PBEsol run on InAl3Sb2As2 (Amm2) finished: Voigt–Reuss–Hill shear modulus = 30.09 GPa, modulus of elasticity (Hill average) = 76.93 GPa, Poisson's ratio (Voigt–Reuss–Hill average) = 0.278, empirical Vickers hardness estimate = 4.543 GPa, longitudinal wave velocity of the polycrystalline aggregate = 4.662 km s⁻¹
MACE-MPA-0 (machine-learned potential) run on MnNi5 (Cmmm) finished: Voigt–Reuss–Hill shear modulus = 91.13 GPa, modulus of elasticity (Hill average) = 234.6 GPa, Poisson's ratio (Voigt–Reuss–Hill average) = 0.287, longitudinal wave velocity of the polycrystalline aggregate = 5.970 km s⁻¹, transverse sound velocity vt of the polycrystalline aggregate = 3.262 km s⁻¹, elastic Debye temperature θD = 483.2 K
MACE-MPA-0 (machine-learned potential) run on Sr2IrPtN2 (Pmmm) finished: Voigt–Reuss–Hill shear modulus = 36.30 GPa, modulus of elasticity (Hill average) = 94.99 GPa, Poisson's ratio (Voigt–Reuss–Hill average) = 0.308, longitudinal wave velocity of the polycrystalline aggregate = 3.900 km s⁻¹, transverse sound velocity vt of the polycrystalline aggregate = 2.053 km s⁻¹, elastic Debye temperature θD = 256.2 K
PET-OMAD-S (machine-learned potential) run on In4NP2Bi (Pmm2) finished: Voigt–Reuss–Hill shear modulus = 18.31 GPa, modulus of elasticity (Hill average) = 50.14 GPa, Poisson's ratio (Voigt–Reuss–Hill average) = 0.369, longitudinal wave velocity of the polycrystalline aggregate = 3.783 km s⁻¹, transverse sound velocity vt of the polycrystalline aggregate = 1.722 km s⁻¹, elastic Debye temperature θD = 197.6 K
EAM (force field) run on Ti4NiAg (Cmmm) (remark: doubtful: it relaxed to a cell whose proportions differ from the given one's by over 8%) finished: Voigt–Reuss–Hill shear modulus = 35.02 GPa, modulus of elasticity (Hill average) = 94.70 GPa, Poisson's ratio (Voigt–Reuss–Hill average) = 0.352, longitudinal wave velocity of the polycrystalline aggregate = 5.101 km s⁻¹, transverse sound velocity vt of the polycrystalline aggregate = 2.436 km s⁻¹, elastic Debye temperature θD = 318.5 K
MACE-MPA-0+D3(BJ) (machine-learned potential) run on Ba4Tl3InBi3As (Cm) finished: Voigt–Reuss–Hill shear modulus = 16.13 GPa, modulus of elasticity (Hill average) = 41.02 GPa, maximum zone-centre phonon frequency ω_max of the modelled cell = 122.6 cm-1, formation energy referenced to the Cm phases of Ba4Tl3InAs4 and Ba4Tl3InBi4 = 8.221 meV/atom, Poisson's ratio (Voigt–Reuss–Hill average) = 0.272, longitudinal wave velocity of the polycrystalline aggregate = 2.649 km s⁻¹
MACE-MPA-0 (machine-learned potential) run on HfV4W (F-43m) finished: Voigt–Reuss–Hill shear modulus = 72.54 GPa, modulus of elasticity (Hill average) = 194.7 GPa, C11 = 281.1 GPa, C12 = 167.3 GPa, C44 = 85.29 GPa, Poisson's ratio (Voigt–Reuss–Hill average) = 0.342
PET-OMAD-S (machine-learned potential) run on CaCu2Si2 (Fmmm) finished: Voigt–Reuss–Hill shear modulus = 61.80 GPa, modulus of elasticity (Hill average) = 152.6 GPa, maximum zone-centre phonon frequency ω_max of the modelled cell = 434.0 cm-1, Poisson's ratio (Voigt–Reuss–Hill average) = 0.235, longitudinal wave velocity of the polycrystalline aggregate = 6.144 km s⁻¹, transverse sound velocity vt of the polycrystalline aggregate = 3.618 km s⁻¹